triclinic ordered In0.25Ga1.25Al0.5O3 in P1, triclinic; r2SCAN (remark: doubtful: the cell isn't fully relaxed); calculated electronic band gap 3.39 eV
trigonal YLi3As2 in P-3m1, trigonal; PBEsol (remark: without LO-TO splitting); maximum zone-center phonon frequency (no LO-TO splitting) 455 cm-1
Al2CTe in I-42d; mTASK; calculated smallest direct gap 1.610 eV
tetragonal K2ZnCl4 (potassium zinc chloride) in I4/mmm, tetragonal, using the Rb2ZnCl4 cell parameters; HSE06; lowest zone-center optical phonon frequency (negative if imaginary) 40.01 cm-1